Relaxed structures from a DFT study of these cases:
- MoCl5 adsorbed on a full inhibitor layer of octylphosphonic acid (bound by OctPO3H2 → OctPO3H2*; 4.5 per nm²) on amorphous Al2O3 with 7.2 OH per nm²
- the reaction [C8H18O3P]H* + MoCl5 → [C8H18O3P]MoCl4* + HCl at a full inhibitor layer of octylphosphonic acid (bound by OctPO3H2 → OctPO3H2*; 4.5 per nm²) on amorphous Al2O3 with 7.2 OH per nm²
- the reaction MoCl5 → MoCl4* + Cl* at a full inhibitor layer of octylphosphonic acid (bound by OctPO3H2 → OctPO3H2*; 4.5 per nm²) on amorphous Al2O3 with 7.2 OH per nm²
- the reaction O-H* + MoCl5 → O-MoCl4* + HCl at a full inhibitor layer of octylphosphonic acid (bound by OctPO3H2 → OctPO3H2*; 4.5 per nm²) on amorphous Al2O3 with 7.2 OH per nm²
- MoCl5 adsorbed on a full inhibitor layer of octylphosphonic acid (bound by OctPO3H2 → OctPO3H2*; 4.5 per nm²), less one molecule per cell, on amorphous Al2O3 with 7.2 OH per nm²
- the reaction [C8H17O3P]H* + MoCl5 → [C8H17O3P]MoCl4* + HCl at a full inhibitor layer of octylphosphonic acid (bound by OctPO3H2 → OctPO3H2*; 4.5 per nm²), less one molecule per cell, on amorphous Al2O3 with 7.2 OH per nm²
- the reaction O-H* + MoCl5 → O-MoCl4* + HCl at a full inhibitor layer of octylphosphonic acid (bound by OctPO3H2 → OctPO3H2*; 4.5 per nm²), less one molecule per cell, on amorphous Al2O3 with 7.2 OH per nm²
- the reaction MoCl5 → MoCl4* + Cl* at a full inhibitor layer of octylphosphonic acid (bound by OctPO3H2 → OctPO3H2*; 4.5 per nm²), less one molecule per cell, on amorphous Al2O3 with 7.2 OH per nm²

They can include metastable forms and reference structures, such as a clean host or a free molecule. Learned potentials proposed many of the starting structures, and made any amorphous part.

A slab (Al36C40H109O76P5), relaxed in r2SCAN+rVV10 with the first 52 atoms held:
266
Lattice="10.3634 0 0 -0.0736 10.699 0 0 0 37.5" pbc="T T F"
H 0.559 4.656 6
H 9.607 0.713 6.199
H 5.632 10.403 6.731
O 0.467 5.129 6.829
O 9.748 10.666 6.761
H 9.216 6.821 7.071
O 5.081 10.394 7.52
H 5.85 3.325 7.611
H 1.074 0.032 7.696
O 8.667 6.339 7.703
O 9.895 2.857 7.856
O 7.309 9.059 7.923
O 7.394 1.112 8.008
O 5.21 2.731 8.013
O 2.407 3.369 8.13
Al 9.449 4.684 8.081
Al 1.776 5.05 8.104
O 2.843 6.349 8.106
Al 8.641 10.293 8.097
O 1.708 0.529 8.281
Al 1.059 2.227 8.485
Al 5.694 1.061 8.626
O 7.882 4.029 8.639
O 9.609 8.793 8.656
Al 8.473 2.212 8.85
Al 5.698 9.097 8.78
Al 8.071 7.672 8.858
O 3.776 9.044 9.201
Al 3.864 3.176 9.336
O 0.419 4.942 9.326
O 9.387 0.712 9.424
Al 3.141 7.388 9.432
O 4.031 1.361 9.509
O 6.329 7.542 9.528
Al 2.936 10.63 9.5
O 5.972 10.427 9.972
Al 6.879 4.149 10.114
O 0.801 2.328 10.245
O 5.134 4.168 10.174
Al 10.305 8.272 10.16
O 1.593 7.613 10.329
O 9.011 7.104 10.36
O 7.605 2.534 10.503
O 2.728 4.054 10.619
Al 0.226 0.58 10.739
O 4.096 6.629 10.674
Al 0.954 4.024 10.782
O 1.936 10.629 10.955
O 7.274 5.504 11.122
Al 5.875 6.843 11.183
O 9.971 9.604 11.252
Al 4.009 4.947 11.604
Al 5.952 10.126 11.631
Al 8.889 5.92 11.704
O 10.008 4.517 11.917
Al 8.057 1.831 12.109
Al 2.031 7.2 12.08
O 6.398 8.47 12.205
O 9.762 1.273 12.288
O 4.433 10.575 12.411
O 6.926 0.558 12.625
O 4.62 3.526 12.648
O 5.257 5.962 12.595
O 0.292 7.404 12.63
O 2.521 5.628 12.712
Al 2.625 10.36 12.659
Al 10.135 9.115 12.876
O 2.79 8.517 12.974
O 2.344 1.474 13.197
O 7.757 3.181 13.225
O 8.574 5.927 13.518
O 0.97 10.184 13.487
Al 0.585 1.211 13.688
Al 3.576 2.572 13.671
Al 6.069 3.418 13.736
Al 9.437 4.264 13.833
Al 7.105 8.581 13.886
O 8.851 8.652 13.935
Al 5.327 0.274 13.965
O 0.166 2.86 14.25
Al 5.166 6.227 14.272
Al 9.965 6.933 14.317
O 5.122 1.951 14.444
O 0.472 5.379 14.497
Al 2.232 5.482 14.6
O 2.902 3.807 14.74
O 3.642 10.144 14.727
O 6.52 7.219 14.806
Al 2.867 8.428 14.844
H 0.806 3.227 14.876
O 6.005 4.767 14.881
O 3.6 6.758 14.854
O 6.373 9.923 14.866
O 1.075 7.892 15.094
O 10.306 0.633 15.387
Al 7.535 5.776 15.394
H 3.384 0.02 15.467
O 8.547 4.269 15.521
H 10.274 10.372 15.483
H 9.302 0.936 15.626
H 3.315 3.667 15.648
O 8.011 1.328 15.9
O 9.019 6.885 15.905
H 1.02 7.716 16.043
O 2.777 1.367 16.215
H 8.768 7.79 16.183
Al 7.081 10.583 16.362
Al 8.188 2.927 16.566
O 2.197 5.446 16.611
H 1.942 1.334 16.706
O 2.859 8.696 16.697
H 3.35 1.933 16.761
O 3.998 3.693 17.041
O 8.233 9.366 16.958
H 5.752 3.474 17.089
O 6.898 5.951 17.196
O 6.655 3.272 17.422
H 9.519 5.853 17.394
H 5.258 5.901 17.502
P 3.242 4.902 17.569
H 8.814 9.924 17.565
O 5.984 0.187 17.653
O 9.352 2.749 17.871
O 4.355 6.013 17.903
H 7.884 8.438 17.948
H 0.241 8.582 17.938
P 2.548 8.892 18.168
O 9.176 5.661 18.296
H 1.021 7.044 18.307
H 6.601 2.706 18.351
O 1.104 1.671 18.469
P 7.721 6.241 18.452
O 9.372 0.261 18.617
H 1.571 0.786 18.613
H 4.038 7.411 18.609
C 0.986 8.101 18.584
O 2.447 10.318 18.644
P 9.915 1.644 18.778
O 7.744 7.75 18.754
H 1.894 3.649 18.956
O 3.71 8.251 19.023
H 3.687 0.369 19.105
P 5.893 0.671 19.126
C 2.498 4.541 19.145
O 4.408 1.004 19.449
O 6.687 1.927 19.408
H 1.812 5.342 19.423
H 6.952 4.412 19.748
H 4.363 3.686 19.824
C 7.112 5.476 19.937
H 7.434 9.89 19.948
H 5.826 9.164 19.963
H 9.857 8.198 20.128
C 0.58 8.302 20.053
C 3.531 4.267 20.238
H 6.138 5.924 20.155
C 6.387 10.069 20.205
H 0.801 9.336 20.33
C 9.722 2.203 20.474
H 8.667 2.464 20.594
H 10.316 3.116 20.599
H 3.948 5.217 20.59
H 2.312 7.218 20.747
H 9.056 5.242 20.817
H 0.794 6.363 20.977
C 1.264 7.352 21.033
H 2.564 2.538 21.051
C 8.095 5.685 21.093
H 8.274 6.756 21.238
H 9.547 0.226 21.294
H 0.816 0.864 21.352
C 2.959 3.493 21.417
C 10.125 1.136 21.491
C 6.254 10.413 21.686
H 6.879 0.638 21.902
H 2.115 4.043 21.855
H 5.205 10.613 21.931
H 4.866 2.718 22.006
H 7.373 4.015 22.254
H 6.244 8.359 22.329
H 7.835 9.101 22.334
C 7.631 5.071 22.407
C 4.017 3.23 22.478
C 1.229 7.845 22.472
H 1.696 8.837 22.517
C 6.778 9.288 22.571
H 6.713 5.566 22.749
H 0.19 7.985 22.801
C 9.904 1.573 22.933
H 4.404 4.189 22.85
H 2.961 6.709 23.037
H 8.853 1.863 23.065
H 0.135 2.472 23.142
H 9.624 4.693 23.092
H 3.137 1.442 23.29
H 1.443 5.934 23.449
C 1.953 6.906 23.428
C 8.719 5.192 23.464
H 8.988 6.25 23.583
C 3.522 2.404 23.656
H 9.64 10.268 23.695
H 0.965 0.236 23.829
C 10.265 0.487 23.937
H 2.671 2.917 24.124
C 6.629 9.587 24.055
H 5.461 1.664 24.176
H 5.57 9.771 24.279
H 7.154 10.522 24.291
C 4.619 2.15 24.683
H 8.079 3.56 24.716
H 6.642 7.535 24.704
C 8.36 4.615 24.824
C 2.068 7.447 24.846
H 8.214 8.313 24.767
H 2.556 8.431 24.818
H 4.999 3.113 25.049
C 7.144 8.478 24.96
H 7.475 5.129 25.221
H 1.064 7.623 25.255
C 9.988 0.876 25.382
H 0.025 4.218 25.413
H 3.839 6.347 25.361
H 3.775 0.348 25.509
H 8.911 1.047 25.516
H 0.108 1.837 25.598
C 9.508 4.737 25.818
H 2.346 5.552 25.822
C 2.842 6.529 25.782
C 4.188 1.298 25.875
H 9.8 5.793 25.904
H 2.235 2.186 26.241
H 9.916 9.57 26.166
H 1.109 10.372 26.241
C 6.935 8.777 26.438
C 0.032 10.534 26.382
H 5.072 1.036 26.465
H 5.867 8.952 26.621
H 7.443 9.716 26.693
C 3.167 1.985 26.774
H 3.554 2.941 27.138
H 8.897 3.136 27.114
H 6.921 6.734 27.092
C 9.192 4.188 27.202
C 2.971 7.099 27.188
H 8.495 7.498 27.18
H 3.485 8.064 27.172
C 7.426 7.669 27.359
H 2.919 1.371 27.643
H 8.323 4.716 27.609
H 1.987 7.26 27.635
C 10.206 0.212 27.834
H 0.882 3.788 27.776
H 3.531 6.433 27.848
H 9.128 0.343 27.986
H 0.298 1.189 28.04
C 0.005 4.316 28.16
H 0.288 5.364 28.294
H 10.222 8.895 28.625
H 1.389 9.764 28.702
C 7.191 7.977 28.831
C 0.307 9.875 28.81
H 6.126 8.107 29.035
H 10.137 3.905 29.145
H 7.699 8.899 29.123
H 7.559 7.176 29.476
H 0.1 10.145 29.847

A slab (Al36C40H109O76P5), relaxed in r2SCAN+rVV10 with the first 52 atoms held:
266
Lattice="10.3634 0 0 -0.0736 10.699 0 0 0 37.5" pbc="T T F"
H 0.559 4.656 6
H 9.607 0.713 6.199
H 5.632 10.403 6.731
O 0.467 5.129 6.829
O 9.748 10.666 6.761
H 9.216 6.821 7.071
O 5.081 10.394 7.52
H 5.85 3.325 7.611
H 1.074 0.032 7.696
O 8.667 6.339 7.703
O 9.895 2.857 7.856
O 7.309 9.059 7.923
O 7.394 1.112 8.008
O 5.21 2.731 8.013
O 2.407 3.369 8.13
Al 9.449 4.684 8.081
Al 1.776 5.05 8.104
O 2.843 6.349 8.106
Al 8.641 10.293 8.097
O 1.708 0.529 8.281
Al 1.059 2.227 8.485
Al 5.694 1.061 8.626
O 7.882 4.029 8.639
O 9.609 8.793 8.656
Al 8.473 2.212 8.85
Al 5.698 9.097 8.78
Al 8.071 7.672 8.858
O 3.776 9.044 9.201
Al 3.864 3.176 9.336
O 0.419 4.942 9.326
O 9.387 0.712 9.424
Al 3.141 7.388 9.432
O 4.031 1.361 9.509
O 6.329 7.542 9.528
Al 2.936 10.63 9.5
O 5.972 10.427 9.972
Al 6.879 4.149 10.114
O 0.801 2.328 10.245
O 5.134 4.168 10.174
Al 10.305 8.272 10.16
O 1.593 7.613 10.329
O 9.011 7.104 10.36
O 7.605 2.534 10.503
O 2.728 4.054 10.619
Al 0.226 0.58 10.739
O 4.096 6.629 10.674
Al 0.954 4.024 10.782
O 1.936 10.629 10.955
O 7.274 5.504 11.122
Al 5.875 6.843 11.183
O 9.971 9.604 11.252
Al 4.009 4.947 11.604
Al 5.951 10.127 11.631
Al 8.891 5.918 11.701
O 10.009 4.515 11.914
Al 8.057 1.833 12.109
Al 2.033 7.201 12.084
O 6.401 8.471 12.201
O 9.762 1.274 12.286
O 4.428 10.569 12.412
O 6.923 0.561 12.621
O 4.623 3.525 12.647
O 5.257 5.963 12.594
O 0.294 7.406 12.632
O 2.524 5.628 12.713
Al 2.62 10.357 12.659
Al 10.136 9.114 12.877
O 2.787 8.518 12.982
O 2.346 1.471 13.202
O 7.758 3.183 13.224
O 8.58 5.932 13.509
O 0.967 10.187 13.489
Al 0.584 1.215 13.687
Al 3.579 2.572 13.669
Al 6.07 3.421 13.74
Al 9.427 4.267 13.835
Al 7.11 8.577 13.878
O 8.855 8.661 13.946
Al 5.317 0.271 13.964
O 0.158 2.859 14.255
Al 5.166 6.23 14.272
Al 9.965 6.924 14.316
O 5.123 1.948 14.443
O 0.475 5.372 14.495
Al 2.234 5.479 14.607
O 2.901 3.8 14.74
O 3.648 10.138 14.745
O 6.519 7.224 14.802
H 0.802 3.233 14.873
O 6 4.769 14.883
O 3.601 6.762 14.856
Al 2.862 8.426 14.86
O 6.377 9.924 14.858
O 1.07 7.888 15.1
O 10.296 0.627 15.385
Al 7.519 5.784 15.431
H 3.393 0.015 15.487
O 8.537 4.279 15.523
H 10.252 10.363 15.463
H 9.305 0.941 15.62
H 3.324 3.664 15.645
O 7.997 1.35 15.899
O 9.023 6.872 15.908
H 1.011 7.705 16.047
O 2.793 1.361 16.241
H 8.787 7.771 16.186
Al 7.045 10.625 16.343
Al 8.18 2.946 16.573
O 2.208 5.438 16.603
H 1.966 1.328 16.745
O 2.838 8.691 16.722
H 3.373 1.933 16.776
O 4.022 3.698 17.03
O 8.261 9.477 17.004
H 5.748 3.478 17.13
O 6.874 5.97 17.189
O 6.655 3.262 17.453
H 9.499 5.76 17.512
H 5.277 5.928 17.501
O 5.949 0.171 17.625
P 3.262 4.905 17.562
H 8.82 10.12 17.648
H 7.966 8.717 17.725
O 9.382 2.756 17.839
O 4.359 6.024 17.89
H 0.168 8.649 17.909
P 2.479 8.871 18.187
H 0.887 7.079 18.267
H 6.604 2.682 18.367
O 9.089 5.613 18.387
O 1.106 1.664 18.505
P 7.671 6.32 18.468
O 9.368 0.279 18.607
H 1.555 0.764 18.647
H 3.955 7.368 18.632
C 0.885 8.134 18.559
O 7.772 7.805 18.689
O 2.405 10.296 18.676
P 9.915 1.668 18.775
H 1.842 3.692 18.895
H 3.627 0.404 19.05
P 5.824 0.653 19.1
C 2.496 4.539 19.121
O 3.583 8.177 19.075
O 4.345 1.074 19.334
O 6.675 1.86 19.414
H 1.85 5.369 19.404
H 6.682 4.514 19.617
H 5.687 9.099 19.745
H 4.32 3.614 19.847
C 6.909 5.55 19.878
H 5.953 6.061 20.031
C 0.459 8.311 20.03
H 9.73 8.349 20.063
H 7.236 9.832 20.117
C 3.466 4.17 20.247
C 6.155 9.986 20.177
H 0.814 9.28 20.391
C 9.649 2.211 20.462
H 8.597 2.505 20.515
H 10.263 3.1 20.641
H 0.479 6.258 20.629
H 3.862 5.084 20.706
H 2.449 2.383 20.819
H 2.035 7.064 20.812
C 0.954 7.197 20.94
H 8.712 5.115 20.98
H 9.442 0.184 21.105
C 7.744 5.595 21.156
C 2.783 3.308 21.301
H 7.951 6.634 21.435
H 0.642 0.872 21.493
C 9.931 1.094 21.464
C 5.686 10.169 21.621
H 4.631 10.463 21.627
H 1.881 3.819 21.663
H 6.757 3.864 21.942
H 5.313 8.077 21.903
H 6.314 0.287 22.1
H 4.593 2.494 22.127
C 7.011 4.878 22.279
C 0.669 7.41 22.421
C 5.843 8.884 22.427
C 3.669 2.965 22.487
H 6.052 5.38 22.464
H 6.901 8.588 22.454
H 9.963 7.612 22.573
H 8.38 1.693 22.824
H 1.203 8.299 22.78
C 9.43 1.376 22.875
H 0.506 5.323 22.869
H 2.742 1.089 22.987
H 3.973 3.888 23.001
H 2.131 5.956 23.027
C 1.077 6.188 23.233
H 8.989 9.998 23.217
H 9.983 2.211 23.324
H 8.755 4.297 23.392
C 2.974 2.043 23.48
C 7.794 4.792 23.578
C 9.542 0.133 23.746
H 2.007 2.482 23.76
C 5.307 8.998 23.847
H 4.281 9.387 23.813
H 0.162 10.552 23.848
H 8.036 5.802 23.935
H 4.687 6.95 24.075
H 6.797 3.026 24.284
H 5.894 9.742 24.403
H 4.74 1.315 24.477
H 6.33 7.26 24.605
C 5.315 7.678 24.608
C 3.78 1.778 24.743
C 7.034 4.032 24.655
C 0.88 6.301 24.737
H 6.066 4.52 24.828
H 7.883 0.612 25.03
H 0.578 4.201 25.047
H 10.205 6.583 24.956
C 8.916 0.25 25.128
H 1.507 7.111 25.135
H 4.032 2.734 25.222
H 2.244 4.711 25.214
H 8.31 8.874 25.255
H 2.742 10.629 25.271
C 1.213 4.998 25.455
C 3.051 0.892 25.744
H 9.448 1.005 25.721
H 8.758 3.438 25.792
H 9.875 9.248 25.945
C 8.844 9.616 25.865
H 2.086 1.351 25.991
C 7.788 3.92 25.97
C 4.833 7.81 26.046
H 3.824 8.243 26.056
H 8.018 4.927 26.346
H 4.142 5.791 26.32
H 5.472 8.528 26.575
H 6.802 2.139 26.651
H 5.823 6.038 26.744
H 4.823 0.207 26.783
C 4.828 6.493 26.81
C 3.855 0.659 27.016
C 7.029 3.14 27.035
C 1.033 5.075 26.963
H 6.059 3.62 27.211
H -0.004 5.304 27.221
H 7.189 10.039 27.171
H 7.665 7.565 27.323
C 8.216 9.661 27.251
H 1.662 5.859 27.392
H 4.05 1.602 27.533
H 1.297 4.134 27.451
H 3.265 10.692 27.71
C 8.216 8.295 27.924
H 8.754 10.383 27.874
H 9.236 7.919 28.038
H 8.761 2.532 28.185
C 7.8 3.029 28.342
C 4.442 6.663 28.273
H 3.461 7.134 28.367
H 8.008 4.019 28.758
H 4.404 5.705 28.795
H 5.163 7.3 28.792
H 7.757 8.325 28.914
H 7.247 2.46 29.091

A slab (Al36C40H109O76P5), relaxed in r2SCAN+rVV10 with the first 52 atoms held:
266
Lattice="10.3634 0 0 -0.0736 10.699 0 0 0 37.5" pbc="T T F"
H 0.559 4.656 6
H 9.607 0.713 6.199
H 5.632 10.403 6.731
O 0.467 5.129 6.829
O 9.748 10.666 6.761
H 9.216 6.821 7.071
O 5.081 10.394 7.52
H 5.85 3.325 7.611
H 1.074 0.032 7.696
O 8.667 6.339 7.703
O 9.895 2.857 7.856
O 7.309 9.059 7.923
O 7.394 1.112 8.008
O 5.21 2.731 8.013
O 2.407 3.369 8.13
Al 9.449 4.684 8.081
Al 1.776 5.05 8.104
O 2.843 6.349 8.106
Al 8.641 10.293 8.097
O 1.708 0.529 8.281
Al 1.059 2.227 8.485
Al 5.694 1.061 8.626
O 7.882 4.029 8.639
O 9.609 8.793 8.656
Al 8.473 2.212 8.85
Al 5.698 9.097 8.78
Al 8.071 7.672 8.858
O 3.776 9.044 9.201
Al 3.864 3.176 9.336
O 0.419 4.942 9.326
O 9.387 0.712 9.424
Al 3.141 7.388 9.432
O 4.031 1.361 9.509
O 6.329 7.542 9.528
Al 2.936 10.63 9.5
O 5.972 10.427 9.972
Al 6.879 4.149 10.114
O 0.801 2.328 10.245
O 5.134 4.168 10.174
Al 10.305 8.272 10.16
O 1.593 7.613 10.329
O 9.011 7.104 10.36
O 7.605 2.534 10.503
O 2.728 4.054 10.619
Al 0.226 0.58 10.739
O 4.096 6.629 10.674
Al 0.954 4.024 10.782
O 1.936 10.629 10.955
O 7.274 5.504 11.122
Al 5.875 6.843 11.183
O 9.971 9.604 11.252
Al 4.009 4.947 11.604
Al 5.952 10.125 11.63
Al 8.89 5.919 11.702
O 10.008 4.514 11.915
Al 8.057 1.833 12.109
Al 2.031 7.201 12.082
O 6.4 8.471 12.205
O 9.762 1.273 12.288
O 4.431 10.572 12.408
O 6.924 0.559 12.624
O 4.623 3.525 12.647
O 5.258 5.963 12.595
O 0.292 7.407 12.632
O 2.522 5.628 12.712
Al 2.622 10.36 12.658
Al 10.135 9.116 12.877
O 2.788 8.52 12.977
O 2.345 1.474 13.198
O 7.757 3.183 13.224
O 8.579 5.932 13.511
O 0.967 10.188 13.49
Al 0.585 1.216 13.686
Al 3.579 2.572 13.67
Al 6.07 3.421 13.738
Al 9.429 4.267 13.834
Al 7.108 8.579 13.884
O 8.853 8.661 13.946
Al 5.323 0.273 13.959
O 0.159 2.86 14.252
Al 5.167 6.23 14.273
Al 9.966 6.926 14.316
O 5.124 1.949 14.443
O 0.474 5.373 14.495
Al 2.234 5.48 14.604
O 2.905 3.804 14.74
O 3.647 10.143 14.731
O 6.52 7.223 14.807
Al 2.866 8.428 14.85
H 0.796 3.232 14.878
O 6.001 4.768 14.883
O 3.601 6.762 14.85
O 6.376 9.927 14.866
O 1.073 7.888 15.097
O 10.306 0.633 15.391
Al 7.52 5.779 15.43
H 3.396 0.017 15.476
O 8.539 4.275 15.524
H 10.273 10.371 15.475
H 9.313 0.939 15.627
H 3.327 3.668 15.646
O 8.005 1.346 15.906
O 9.022 6.873 15.906
H 1.02 7.701 16.044
O 2.795 1.365 16.232
H 8.785 7.773 16.183
Al 7.045 10.625 16.353
Al 8.187 2.943 16.577
O 2.211 5.444 16.601
H 1.967 1.334 16.734
O 2.855 8.699 16.704
H 3.371 1.943 16.765
O 4.018 3.698 17.033
O 8.263 9.475 17.009
H 5.753 3.476 17.132
O 6.88 5.95 17.197
O 6.658 3.257 17.454
H 9.507 5.785 17.476
H 5.287 5.916 17.507
O 5.961 0.173 17.65
P 3.262 4.909 17.561
H 7.966 8.709 17.727
H 8.825 10.109 17.651
O 9.383 2.751 17.85
O 4.366 6.023 17.887
H 0.198 8.615 17.882
P 2.507 8.877 18.17
H 0.943 7.06 18.255
H 6.608 2.687 18.371
O 9.116 5.625 18.358
O 1.118 1.665 18.497
P 7.689 6.31 18.464
C 0.921 8.117 18.539
O 9.384 0.273 18.617
H 1.573 0.767 18.634
H 3.987 7.38 18.613
O 7.77 7.797 18.682
O 2.422 10.301 18.661
P 9.929 1.662 18.78
H 1.872 3.678 18.916
O 3.626 8.198 19.048
H 3.654 0.391 19.081
P 5.853 0.653 19.128
C 2.499 4.549 19.125
O 4.37 1.047 19.394
O 6.691 1.873 19.428
H 1.829 5.365 19.397
H 6.764 4.497 19.688
H 4.332 3.653 19.847
C 6.989 5.543 19.912
H 5.688 9.122 19.85
C 0.482 8.305 20.002
H 9.754 8.263 20.037
H 7.295 9.803 20.047
H 6.039 6.049 20.11
C 3.492 4.233 20.243
C 6.231 10.002 20.203
H 0.76 9.313 20.322
C 9.686 2.209 20.47
H 8.638 2.511 20.543
H 10.311 3.093 20.635
H 3.906 5.167 20.64
H 0.604 6.303 20.773
H 2.141 7.163 20.778
H 8.863 5.144 20.893
H 2.484 2.486 20.96
C 1.067 7.279 20.963
C 7.915 5.64 21.125
H 9.415 0.21 21.187
H 8.153 6.69 21.33
H 0.679 0.816 21.428
C 2.853 3.433 21.371
C 9.983 1.1 21.478
C 5.924 10.256 21.679
H 1.981 3.973 21.763
H 4.885 10.587 21.789
H 6.626 0.373 22.059
H 4.709 2.636 22.088
H 6.999 3.968 22.117
H 5.519 8.191 22.102
C 7.3 4.996 22.359
C 0.872 7.642 22.428
H 7.181 8.664 22.414
C 3.83 3.148 22.5
C 6.139 8.999 22.515
H 6.378 5.527 22.631
H 10.166 7.771 22.645
H 1.341 8.615 22.623
C 9.621 1.465 22.912
H 8.592 1.847 22.936
H 4.195 4.098 22.916
H 2.521 6.442 23.104
H 2.891 1.348 23.219
H 0.967 5.633 23.19
H 10.262 2.281 23.269
H 9.173 4.457 23.256
C 1.464 6.597 23.363
H 9.064 10.141 23.431
C 8.252 4.98 23.544
C 3.238 2.31 23.624
C 9.739 0.265 23.842
H 8.554 6.008 23.788
H 0.339 10.604 23.844
H 2.346 2.811 24.025
C 5.805 9.187 23.988
H 4.781 9.571 24.081
H 5.124 1.573 24.344
H 5.285 7.135 24.379
H 6.459 9.96 24.415
H 7.366 3.288 24.533
H 6.964 7.521 24.708
C 4.228 2.061 24.752
C 7.664 4.316 24.78
C 1.355 6.953 24.838
C 5.94 7.908 24.805
H 1.833 7.926 25.015
H 6.742 4.835 25.07
H 0.298 7.083 25.106
H 4.569 3.025 25.153
C 9.295 0.532 25.272
H 8.26 0.898 25.27
H 3.35 0.245 25.497
H 3.044 5.799 25.492
H 1.52 4.935 25.556
H 9.901 1.339 25.705
H 9.554 3.785 25.655
H 8.727 9.183 25.701
C 1.983 5.91 25.752
C 3.675 1.216 25.891
C 8.627 4.292 25.957
H 8.92 5.321 26.211
H -0.005 9.633 26.154
C 9.321 9.992 26.151
H 2.775 1.696 26.295
C 5.61 8.093 26.28
H 4.576 8.447 26.382
H 5.6 0.537 26.607
H 5.168 6.03 26.705
H 6.242 8.889 26.694
H 7.776 2.581 26.937
C 4.697 1.009 27.001
H 6.835 6.484 26.994
C 5.801 6.83 27.109
C 8.063 3.606 27.194
C 1.842 6.258 27.226
H 4.993 1.966 27.44
H 2.297 7.229 27.441
H 7.139 4.112 27.498
H 0.788 6.32 27.509
C 8.862 10.209 27.586
H 7.818 10.547 27.587
H 4.312 0.374 27.801
H 2.318 5.516 27.869
H 9.516 0.325 28.033
H 8.423 8.127 28.002
H 9.977 3.087 28.068
C 9.049 3.59 28.354
C 9.001 8.95 28.432
H 10.044 8.627 28.478
C 5.49 7.036 28.585
H 9.309 4.607 28.66
H 4.45 7.339 28.727
H 6.123 7.818 29.011
H 8.643 3.072 29.225
H 5.653 6.124 29.162
H 8.653 9.105 29.455
